Calculated properties

optB88-vdW//r²SCAN+rVV10 gives an inhibitor layer of butanethiol (bound by BuSH → C4H9S* + ½ H2) on clean Rh(111) (0.99 nm² cell) (remark: r2SCAN+rVV10 missed its lab check on layers' densities and losses; its electronic state is in doubt) a saturation coverage θ_sat (filled until no sites remain or further molecules gain over 2.0 eV less than the first) of 7.0 molecules per nm².

optB88-vdW//r²SCAN+rVV10 predicts that an inhibitor layer of trimethoxy(propyl)silane (bound by Si(nPr)(OMe)3 → SiC6H15O3* + ½ H2) on bare cubic TaN(100), distorted (1.54 nm² cell) (remark: r2SCAN+rVV10 missed its lab check on layers' densities and losses; its electronic state is in doubt) has a saturation coverage θ_sat (filled until no sites remain or further molecules gain over 1.8 eV less than the first) of 1.3 molecules per nm².